First-principles data

Formula	Space group	Theory	Phonon free energy at 50 K [meV per atom]	Phonon free energy at 100 K [meV per atom]	Phonon free energy at 200 K [meV per atom]	Phonon free energy at 298 K [meV per atom]	Phonon free energy at 600 K [meV per atom]	Phonon free energy at 1000 K [meV per atom]
SiSeS	Cmmm	r2SCAN+rVV10	48	44	28	3	-113	-324
rhombohedral Ge<sub>5</sub>Te<sub>6</sub>	R-3m	r2SCAN+rVV10	18	11	-18	-59	-228	-513